Relaxed structures from a DFT study of interstitial H in amorphous InGaZnO4 of low density (5.24 g/cm³)

They can include metastable forms and reference structures, such as a clean host or a free molecule. Learned potentials proposed many of the starting structures, and made any amorphous part.

A periodic cell (Ga24HIn24O96Zn24, charge -1), relaxed in r2SCAN:
169
Lattice="13.4749 0 0 0 13.4749 0 0 0 13.4749" pbc="T T T"
O 2.422 5.867 0.024
O 8.484 3.682 0.132
In 7.442 5.582 0.087
O 9.343 12.231 0.207
Zn 11.74 6.11 0.355
O 5.683 7.202 0.415
O 11.035 1.332 0.478
O 1.825 8.966 0.462
O 9.991 6.775 0.646
O 11.635 4.191 0.782
Zn 10.275 8.681 0.929
O 13.331 13.093 0.877
O 2.811 0.439 1.127
In 1.123 7.122 1.107
O 8.546 9.47 1.346
In 9.89 2.87 1.584
Zn 3.108 9.923 1.582
O 1.439 3.866 1.712
H 4.604 9.674 1.683
Ga 1.399 12.829 1.784
Zn 8.849 12.882 1.933
O 11.762 9.244 2.028
Zn 11.991 0.652 2.069
O 7.506 6.011 2.111
O 12.885 6.381 2.179
Zn 9.459 5.986 2.349
Zn 5.529 6.841 2.289
O 8.968 1.182 2.444
O 1.939 11.208 2.386
O 7.181 11.825 2.368
In 13.01 4.174 2.469
O 5.09 4.948 2.606
O 2.529 6.721 2.632
Ga 3.25 0.927 2.947
O 11.801 2.425 2.922
In 3.092 4.535 2.9
Ga 8.243 10.352 2.871
O 9.427 4.13 3.187
In 11.702 10.826 3.387
O 9.625 11.555 3.439
O 1.632 0.166 3.467
In 7.058 4.532 3.516
In 11.882 7.768 3.537
O 12.319 12.803 3.497
O 3.464 2.58 3.638
O 4.789 0.185 3.667
Ga 6.118 12.416 3.707
O 10.086 6.87 3.892
O 4.957 7.578 3.999
Zn 8.175 1.523 4.132
O 6.683 2.665 4.105
Ga 3.159 7.155 4.289
O 8.022 9.265 4.353
O 0.163 10.104 4.396
In 1.455 11.727 4.447
O 5.555 10.838 4.471
O 13.129 4.286 4.574
Zn 5.016 2.056 4.684
In 10.968 3.255 4.72
O 11.124 9.425 4.774
O 2.88 5.397 4.912
O 7.399 13.187 4.996
O 7.732 5.59 5.218
In 6.178 8.741 5.17
O 12.988 7.286 5.31
Zn 9.146 12.123 5.301
In 12.312 0.091 5.443
O 9.464 2.047 5.44
O 2.299 8.32 5.378
Ga 9.473 6.171 5.525
Ga 9.506 9.24 5.549
Ga 0.511 8.808 5.638
O 10.875 5.024 5.901
Ga 12.657 5.568 5.869
O 2.911 11.667 5.934
O 12.296 2.028 6.038
Ga 4.61 11.113 5.99
Zn 0.423 3.065 6.189
O 0.469 12.6 6.159
O 10.596 12.89 6.415
O 5.362 1.462 6.543
Ga 3.155 4.623 6.525
O 9.685 7.725 6.514
O 4.699 9.396 6.603
O 9.068 10.665 6.631
Ga 6.619 0.132 6.66
O 2.332 2.933 6.732
O 4.979 4.374 6.674
O 6.836 7.739 6.942
In 6.74 5.576 7.09
O 5.67 12.106 7.13
In 9.806 1.215 7.246
O 0.049 4.739 7.241
Zn 2.869 8.799 7.176
O 0.932 9.361 7.377
In 1.901 12.358 7.636
Ga 5.567 2.895 7.683
O 7.252 3.493 7.849
O 7.934 0.428 7.875
O 8.729 5.714 7.937
O 2.611 5.562 8.049
Zn 8.71 7.64 8.145
Zn 10.122 11.286 8.094
Zn 5.607 8.473 8.224
Ga 2.667 2.265 8.464
O 10.185 2.911 8.523
Ga 8.784 4.084 8.727
O 2.359 0.517 8.846
Ga 0.99 4.923 8.816
O 3.674 8.29 8.827
O 3.557 11.433 8.937
Ga 5.373 11.627 8.896
O 5.901 6.161 9.044
O 4.38 2.738 9.101
O 10.19 0.257 9.191
In 0.103 9.745 9.205
O 11.708 11.002 9.203
O 6.109 9.99 9.299
O 0.801 11.758 9.391
O 1.46 3.229 9.459
In 3.89 6.354 9.529
O 12.666 1.204 9.64
Zn 12.409 12.793 9.557
Ga 8.297 13.207 9.626
O 8.756 8.584 9.747
O 8.884 11.441 9.707
Ga 10.963 1.848 9.828
O 6.399 12.766 9.882
O 0.234 5.862 10.113
Ga 7.738 10.076 10.136
O 12.262 8.586 10.389
O 8.302 4.304 10.475
Zn 3.55 9.268 10.523
In 2.58 12.435 10.539
Zn 6.961 5.734 10.585
Zn 0.573 2.007 10.663
O 1.376 8.624 10.811
O 3.384 5.078 11.045
Ga 13.465 7.316 11.102
Zn 5.794 0.406 11.246
In 4.628 3.413 11.198
O 8.348 0.599 11.315
O 4.622 7.83 11.33
In 11.492 10.377 11.288
O 10.474 2.302 11.532
O 6.171 2.175 11.639
Zn 9.163 8.067 11.586
O 11.729 12.622 11.627
O 3.994 0 11.714
O 2.912 10.68 11.687
In 8.185 2.724 11.783
O 1.29 0.175 11.889
O 7.308 9.889 11.932
O 7.751 6.907 11.958
O 5.877 4.93 12.185
O 0.156 2.951 12.261
Ga 1.47 9.735 12.336
O 13.434 10.798 12.271
In 10.087 0.205 12.448
Zn 6.257 8.358 12.392
O 3.134 2.671 12.542
O 10.159 9.421 12.483
Ga 13.332 12.629 12.584
In 4.242 6.274 12.686
Ga 2.866 0.895 12.821
Zn 11.85 2.851 12.86
O 13.208 6.916 12.881
In 1.645 4.058 13.042
Zn 8.505 10.603 13.233

A periodic cell (Ga24HIn24O96Zn24, charge -1), relaxed in HSE06:
169
Lattice="13.4749 0 0 0 13.4749 0 0 0 13.4749" pbc="T T T"
O 8.47 3.661 0.13
In 7.378 5.53 0.083
O 9.293 12.258 0.192
Zn 11.771 6.117 0.332
O 5.639 7.159 0.404
O 11.032 1.335 0.485
O 1.828 8.953 0.463
O 10.052 6.823 0.642
O 11.648 4.2 0.773
Zn 10.302 8.728 0.921
O 13.326 13.072 0.917
In 1.151 7.1 1.079
O 2.799 0.433 1.153
O 8.565 9.491 1.359
In 9.886 2.868 1.584
H 4.622 9.713 1.641
Zn 3.106 9.941 1.578
O 1.444 3.852 1.749
Ga 1.395 12.822 1.819
Zn 8.818 12.887 1.93
O 11.782 9.288 2.041
Zn 11.985 0.664 2.095
O 7.501 5.987 2.082
O 12.914 6.396 2.157
Zn 9.456 5.995 2.296
Zn 5.507 6.822 2.283
O 8.986 1.182 2.45
O 1.946 11.212 2.427
O 7.173 11.82 2.388
In 13.004 4.194 2.456
O 5.099 4.934 2.634
O 2.541 6.695 2.614
O 11.794 2.456 2.911
In 3.108 4.525 2.923
Ga 8.248 10.357 2.885
Ga 3.25 0.92 2.961
O 9.425 4.139 3.163
In 11.7 10.842 3.416
O 9.623 11.558 3.449
O 1.639 0.16 3.494
In 7.079 4.535 3.512
In 11.876 7.78 3.498
O 12.294 12.816 3.538
O 3.472 2.574 3.636
O 4.795 0.186 3.661
Ga 6.116 12.413 3.723
O 10.09 6.877 3.844
O 4.941 7.607 3.978
Zn 8.193 1.535 4.137
O 6.699 2.671 4.077
Ga 3.152 7.158 4.269
O 8.004 9.284 4.371
O 13.134 4.312 4.539
O 0.147 10.152 4.451
O 5.54 10.849 4.492
In 1.46 11.741 4.486
Zn 5.043 2.048 4.663
In 10.982 3.251 4.716
O 11.107 9.414 4.753
O 2.901 5.404 4.906
O 7.395 13.191 5.007
O 7.747 5.579 5.214
In 6.156 8.746 5.161
O 12.974 7.301 5.263
Zn 9.156 12.129 5.31
O 9.484 2.058 5.447
O 2.28 8.309 5.361
In 12.322 0.098 5.478
Ga 9.482 6.18 5.463
Ga 0.498 8.807 5.632
Ga 9.502 9.244 5.551
Ga 12.654 5.587 5.828
O 10.878 5.036 5.856
O 12.338 2.046 5.984
Ga 4.599 11.118 6.011
O 2.909 11.691 5.964
Zn 0.45 3.099 6.143
O 0.485 12.633 6.192
O 10.595 12.927 6.424
O 5.373 1.479 6.538
Ga 3.176 4.638 6.519
O 9.664 7.712 6.489
O 4.674 9.395 6.592
O 9.111 10.671 6.635
Ga 6.607 0.134 6.664
O 2.354 2.954 6.723
O 4.995 4.401 6.69
O 6.803 7.731 6.915
In 6.768 5.585 7.092
O 5.662 12.114 7.141
O 0.067 4.774 7.186
Zn 2.851 8.756 7.173
In 9.761 1.218 7.252
O 0.908 9.291 7.388
Ga 5.572 2.911 7.677
In 1.924 12.417 7.658
O 7.26 3.493 7.839
O 7.912 0.427 7.885
O 2.621 5.591 8.026
O 8.726 5.708 7.98
Zn 10.127 11.322 8.119
Zn 8.763 7.621 8.158
Zn 5.604 8.501 8.203
Ga 2.668 2.292 8.457
O 10.174 2.895 8.524
Ga 8.778 4.07 8.737
Ga 0.985 4.973 8.765
O 3.685 8.267 8.821
O 2.332 0.559 8.875
O 3.565 11.497 8.946
Ga 5.38 11.643 8.911
O 5.929 6.137 9.046
O 4.382 2.747 9.091
O 10.161 0.251 9.186
In 0.092 9.751 9.189
O 11.72 11.016 9.229
O 6.119 10.006 9.285
O 1.45 3.282 9.408
O 0.82 11.749 9.385
In 3.933 6.328 9.497
Zn 12.466 12.789 9.598
Ga 8.286 13.204 9.641
O 12.646 1.207 9.652
O 8.865 11.437 9.707
Ga 10.936 1.826 9.829
O 8.749 8.566 9.76
O 6.4 12.773 9.903
O 0.169 5.902 10.024
Ga 7.738 10.062 10.139
O 12.269 8.605 10.38
O 8.293 4.26 10.483
Zn 3.515 9.208 10.537
Zn 0.521 2.121 10.604
Zn 6.978 5.713 10.594
In 2.579 12.411 10.569
O 1.369 8.624 10.804
O 3.416 5.061 11.003
Ga 13.46 7.317 11.074
In 4.622 3.385 11.197
Zn 5.791 0.374 11.301
O 8.364 0.6 11.327
O 4.619 7.798 11.326
In 11.505 10.373 11.295
O 10.478 2.287 11.533
O 6.162 2.157 11.644
Zn 9.143 8.06 11.611
O 2.9 10.646 11.682
O 11.739 12.614 11.66
In 8.172 2.7 11.794
O 3.997 13.426 11.753
O 1.31 0.094 11.946
O 7.307 9.854 11.931
O 7.746 6.872 11.991
O 5.856 4.897 12.186
O 0.166 2.945 12.268
Ga 1.456 9.716 12.339
O 13.421 10.775 12.296
Zn 6.243 8.328 12.402
In 10.098 0.204 12.46
O 3.132 2.628 12.537
O 10.152 9.444 12.468
Ga 13.332 12.602 12.629
In 4.222 6.243 12.654
Ga 2.862 0.853 12.839
Zn 11.848 2.848 12.861
O 13.236 6.923 12.851
In 1.662 3.983 13.112
Zn 8.489 10.605 13.237
O 2.415 5.816 13.472

A periodic cell (Ga24HIn24O96Zn24, charge -1), relaxed in r2SCAN:
169
Lattice="13.4749 0 0 0 13.4749 0 0 0 13.4749" pbc="T T T"
O 8.441 3.726 0.093
In 7.512 5.659 0.058
O 2.635 5.711 0.181
O 9.403 12.274 0.155
Zn 11.763 6.124 0.346
O 10.846 1.487 0.394
O 5.736 7.275 0.416
O 9.987 6.736 0.594
O 13.08 0.044 0.793
O 11.627 4.224 0.778
O 1.691 8.983 0.813
Zn 10.271 8.634 0.862
In 1.223 6.97 1.112
O 2.538 0.302 1.188
O 8.55 9.468 1.228
In 9.842 3.025 1.542
O 1.397 3.863 1.708
O 11.753 9.226 1.912
Zn 8.818 12.887 1.873
Ga 0.866 13.078 2.003
Zn 11.48 0.763 2.119
O 7.553 6.063 2.094
O 12.932 6.407 2.204
Zn 5.622 6.836 2.279
O 7.179 11.803 2.309
Zn 9.492 6.098 2.376
O 9.232 1.131 2.497
In 12.992 4.218 2.494
Zn 1.744 9.822 2.471
O 0.446 11.35 2.454
O 5.149 4.95 2.603
O 2.583 6.687 2.693
In 3.151 4.457 2.786
Ga 8.275 10.325 2.774
Ga 3.225 0.768 2.921
O 11.728 2.549 2.909
In 11.766 10.962 3.053
O 9.374 4.204 3.185
H 2.903 10.602 3.339
O 9.64 11.546 3.309
O 3.505 2.47 3.476
In 7.116 4.54 3.495
O 12.082 13.005 3.487
O 1.663 0.029 3.624
O 4.806 0.104 3.621
In 12.073 7.906 3.553
Ga 6.162 12.374 3.694
O 6.728 2.611 3.908
O 10.243 6.963 3.868
O 5.078 7.582 4
Zn 8.229 1.5 4.09
O 0.585 9.45 4.163
Ga 3.348 6.98 4.319
O 8.118 9.233 4.256
Zn 5.068 2.015 4.544
O 5.633 10.809 4.502
In 1.439 11.513 4.508
O 13.143 4.233 4.612
In 10.975 3.227 4.739
O 11.32 9.65 4.656
O 3.005 5.199 4.822
O 7.437 13.178 4.953
O 7.778 5.655 5.179
In 6.282 8.771 5.19
Zn 9.205 12.114 5.193
O 9.441 2.069 5.445
O 12.925 7.193 5.429
Ga 9.681 9.281 5.386
In 12.311 0.017 5.479
Ga 9.537 6.223 5.45
O 2.499 7.84 5.671
Ga 0.767 8.423 5.656
O 10.838 4.988 5.897
Ga 12.628 5.473 5.925
O 12.318 1.959 6.05
Ga 4.631 11.115 5.991
O 2.938 11.709 5.96
Zn 0.451 3.005 6.184
O 0.359 12.299 6.162
O 5.429 1.512 6.445
O 9.788 7.788 6.415
O 10.557 12.885 6.444
Ga 3.211 4.544 6.484
O 9.106 10.641 6.494
Ga 6.641 0.145 6.614
O 4.748 9.412 6.635
O 2.363 2.872 6.732
O 5.041 4.393 6.672
O 6.898 7.786 6.955
In 6.792 5.609 7.062
O 5.673 12.146 7.118
In 9.806 1.243 7.244
O 0.022 4.624 7.282
Zn 2.977 8.811 7.269
O 1.022 9.343 7.265
In 1.918 12.401 7.631
Ga 5.627 2.901 7.651
O 7.306 3.534 7.805
O 7.918 0.496 7.858
O 8.76 5.788 7.931
O 2.656 5.481 7.997
Zn 8.752 7.733 8.02
Zn 10.063 11.347 7.993
Zn 5.637 8.437 8.295
Ga 2.714 2.275 8.484
O 10.227 2.976 8.46
Ga 8.826 4.144 8.692
Ga 1.032 4.896 8.792
O 2.328 0.539 8.865
O 3.675 8.281 8.938
In 13.392 9.89 8.853
O 3.544 11.491 8.933
Ga 5.362 11.651 8.889
O 5.915 6.232 8.999
O 4.442 2.734 9.088
O 10.205 0.321 9.192
O 11.625 11.003 9.175
O 6.137 10.027 9.258
O 0.756 11.775 9.338
O 1.526 3.243 9.505
In 3.894 6.295 9.48
Zn 12.304 12.836 9.548
O 12.684 1.234 9.605
O 8.839 8.657 9.643
O 8.837 11.522 9.562
Ga 8.253 13.273 9.598
Ga 11.003 1.935 9.775
O 0.335 6.113 9.866
O 6.358 12.825 9.871
Ga 7.781 10.118 10.047
O 8.292 4.327 10.431
O 12.763 8.772 10.478
Zn 6.964 5.772 10.554
In 2.545 12.392 10.567
Zn 0.61 1.972 10.657
Zn 3.501 9.132 10.71
O 3.393 5.087 11.054
In 4.623 3.415 11.249
Ga 0.294 7.292 11.186
Zn 5.707 0.417 11.254
O 8.348 0.639 11.284
O 4.803 7.823 11.319
In 11.719 10.384 11.375
O 10.481 2.375 11.459
Zn 9.192 8.131 11.477
O 1.823 8.242 11.552
O 11.768 12.608 11.605
O 6.158 2.169 11.665
In 8.175 2.756 11.743
O 2.872 10.667 11.728
O 3.95 13.424 11.795
O 1.265 0.201 11.862
O 7.817 6.94 11.899
O 7.433 9.902 11.857
O 0.134 3.027 12.183
O 5.917 4.963 12.161
In 10.106 0.255 12.36
Zn 6.369 8.392 12.376
O 10.275 9.399 12.406
O 0.052 10.868 12.503
O 3.128 2.612 12.596
Ga 1.548 9.742 12.618
In 4.302 6.321 12.664
Ga 13.326 12.719 12.653
Zn 11.848 2.895 12.839
Ga 2.8 0.835 12.901
O 13.344 6.636 12.875
In 1.645 4.034 13.048
Zn 8.625 10.636 13.142

A periodic cell (Ga24HIn24O96Zn24, charge -1), relaxed in HSE06:
169
Lattice="13.4749 0 0 0 13.4749 0 0 0 13.4749" pbc="T T T"
O 8.439 3.708 0.085
In 7.457 5.61 0.053
O 2.556 5.722 0.089
O 9.35 12.291 0.139
Zn 11.766 6.112 0.337
O 10.842 1.484 0.404
O 5.669 7.251 0.406
O 10.016 6.766 0.602
O 13.094 0.072 0.792
O 11.642 4.216 0.778
Zn 10.293 8.663 0.846
O 1.707 8.984 0.816
In 1.214 6.979 1.096
O 2.555 0.306 1.193
O 8.569 9.479 1.243
In 9.842 3.015 1.54
O 1.417 3.843 1.742
O 11.77 9.233 1.93
Zn 8.814 12.878 1.879
Ga 0.877 13.097 1.995
O 7.515 6.042 2.064
Zn 11.477 0.769 2.153
O 12.945 6.396 2.203
Zn 9.457 6.089 2.338
Zn 5.583 6.813 2.27
O 7.187 11.792 2.333
O 0.439 11.382 2.416
O 9.258 1.118 2.507
In 12.999 4.219 2.486
Zn 1.723 9.881 2.451
O 5.139 4.927 2.627
O 2.585 6.639 2.665
In 3.154 4.435 2.844
Ga 8.295 10.324 2.79
Ga 3.241 0.765 2.92
O 11.724 2.573 2.917
O 9.343 4.202 3.145
In 11.807 10.948 3.095
H 2.906 10.688 3.32
O 9.663 11.534 3.315
O 3.516 2.457 3.493
In 7.117 4.533 3.485
In 12.006 7.866 3.515
O 12.082 12.995 3.52
O 1.669 0.048 3.615
O 4.82 0.097 3.604
Ga 6.168 12.364 3.709
O 10.189 6.956 3.844
O 6.745 2.608 3.896
O 5.048 7.6 3.981
Zn 8.256 1.516 4.096
O 0.597 9.593 4.206
Ga 3.321 6.991 4.294
O 8.103 9.25 4.278
Zn 5.096 1.993 4.536
O 5.623 10.813 4.522
In 1.479 11.567 4.52
O 13.166 4.252 4.591
O 11.312 9.608 4.646
In 11.017 3.214 4.761
O 3.015 5.22 4.843
O 7.441 13.176 4.963
O 7.773 5.625 5.179
In 6.258 8.765 5.173
Zn 9.231 12.114 5.194
Ga 9.525 6.209 5.432
O 12.931 7.214 5.352
Ga 9.676 9.271 5.395
In 12.328 0.029 5.497
O 9.472 2.078 5.454
O 2.451 7.872 5.612
Ga 0.726 8.483 5.63
O 10.862 5.003 5.85
Ga 12.647 5.502 5.885
O 12.367 1.973 6.018
Ga 4.628 11.11 6.014
O 2.954 11.744 5.987
Zn 0.479 3.044 6.166
O 0.396 12.353 6.173
O 5.443 1.511 6.449
O 9.774 7.769 6.405
O 10.572 12.916 6.445
Ga 3.22 4.57 6.505
O 9.156 10.646 6.498
Ga 6.641 0.135 6.618
O 4.723 9.396 6.617
O 2.381 2.899 6.738
O 5.043 4.406 6.699
O 6.875 7.773 6.929
In 6.801 5.603 7.063
O 5.68 12.138 7.13
O 0.049 4.682 7.247
In 9.774 1.237 7.25
Zn 2.952 8.743 7.252
O 0.989 9.292 7.287
In 1.937 12.442 7.646
Ga 5.624 2.901 7.651
O 7.302 3.525 7.807
O 7.91 0.481 7.866
O 8.763 5.767 7.926
O 2.66 5.519 8.007
Zn 8.755 7.708 8.02
Zn 10.072 11.367 8.014
Zn 5.632 8.466 8.264
Ga 2.711 2.295 8.487
O 10.215 2.956 8.461
Ga 8.82 4.129 8.692
Ga 1.025 4.937 8.782
O 2.315 0.569 8.88
O 3.686 8.263 8.921
In 13.391 9.908 8.854
O 3.558 11.541 8.948
Ga 5.373 11.667 8.905
O 5.947 6.214 9.001
O 4.441 2.731 9.086
O 10.19 0.314 9.186
O 11.64 11.016 9.192
O 6.139 10.038 9.251
O 0.773 11.776 9.331
O 1.508 3.273 9.474
In 3.943 6.289 9.471
O 12.671 1.236 9.617
O 8.812 8.63 9.649
O 8.827 11.509 9.57
Zn 12.345 12.834 9.579
Ga 8.257 13.263 9.611
Ga 10.985 1.916 9.776
O 0.276 6.082 9.896
O 6.371 12.826 9.894
Ga 7.776 10.103 10.051
O 8.293 4.299 10.43
O 12.752 8.788 10.456
Zn 0.593 2.02 10.632
Zn 6.978 5.755 10.566
In 2.552 12.379 10.586
Zn 3.483 9.101 10.706
O 3.441 5.064 11.014
In 4.633 3.393 11.245
Ga 0.266 7.302 11.176
Zn 5.724 0.392 11.302
O 8.369 0.642 11.289
O 4.782 7.787 11.308
In 11.726 10.381 11.379
O 10.489 2.361 11.461
Zn 9.174 8.121 11.49
O 1.794 8.257 11.523
O 11.769 12.603 11.63
O 6.167 2.16 11.662
In 8.181 2.741 11.745
O 2.87 10.65 11.724
O 3.964 13.392 11.816
O 1.284 0.163 11.88
O 7.808 6.915 11.933
O 7.422 9.87 11.858
O 0.156 3.001 12.212
O 5.902 4.942 12.173
In 10.111 0.252 12.378
Zn 6.343 8.36 12.38
O 10.267 9.417 12.388
O 0.05 10.861 12.505
O 3.146 2.585 12.595
In 4.272 6.292 12.644
Ga 1.544 9.734 12.617
Ga 13.331 12.711 12.671
Zn 11.853 2.883 12.841
Ga 2.811 0.808 12.902
O 13.303 6.74 12.882
In 1.665 3.962 13.109
Zn 8.599 10.631 13.149
